| Crystal | System | Theory | Remark | Gibbs energy of the reactant complex relative to the separated reactants (25 °C) [kJ/mol] | Gibbs energy of the first transition state relative to the separated reactants (Si-F forms and Si-O forms, 25 °C) [kJ/mol] | Gibbs energy of the intermediate relative to the separated reactants (adduct, 25 °C) [kJ/mol] | Gibbs energy of the second transition state relative to the separated reactants (Si-H breaks and 3 H transfers, 25 °C) [kJ/mol] | Gibbs energy of the product complex relative to the separated reactants (25 °C) [kJ/mol] |
|---|---|---|---|---|---|---|---|---|
| the aqueous cleavage of the Si-H bond of Si(SiH3)F2-H (a cluster model of silicon) by F⁻ | 3 further explicit waters, etchant at 1 mol/L, associative path | PBE0-D3(BJ)/SMD//B3LYP-D4 | this method missed its lab check | 41.2 | 82.0 | 23.1 | 68.5 | -92.3 |